Calculated properties

When δ-ZrH2 in Fm-3m is calculated with LDA (remark: doubtful: the cell is unstable against strain in DFT), the elastic constant C11 is 104.3 GPa, the elastic constant C12 is 171.5 GPa and the elastic constant C44 is -25.91 GPa.

We ran PBE+D3(BJ) on BiInTa$_2$Se$_8$ in P2 (1 GPa) and found that its longest distance from Bi to its first shell of neighbours is 2.914 Å and its change in volume is -2.656 %.

We ran r²SCAN+D3(BJ) on SbCl3 in R-3 (at 1 GPa) and found that its volume is 29.7 Å³ per atom.

We ran GFN1-xTB (tight binding) on TiZr2TaSe8 in C2/m (remark: doubtful: it relaxed to a cell whose proportions differ from the given one's by over 8%) and found that its density of states within about 0.4 eV of the Fermi level is 0.726 states/eV per atom, its shear modulus (Hill average) is 14.04 GPa and its Young's modulus (Hill average) is 38.03 GPa.

We ran PBEsol on TiSn$_3$S$_6$Se$_2$ in Cm and found that its volume is 23.1 Å³ per atom.

When SnAs2Se2Te2 in R3m (on the lattice of SnSb2Se2Te2) is calculated with rev-vdW-DF2, the mean distance to the nearest neighbour is 2.872 Å and the mean distance from the As site to its 6 nearest neighbours is 2.959 Å.

When CdSn$_5$O$_6$ in Cm is calculated with MACE-MPA-0+D3(BJ) (machine-learned potential) (remark: without LO-TO splitting), the top optical phonon is 455 cm⁻¹.

We ran MACE-MPA-0 (machine-learned potential) on Sr2RuSnO6 (strontium ruthenium tin oxide) in P4/mmm, no. 123 (remark: without LO-TO splitting) and found that its top optical phonon is 724 cm⁻¹.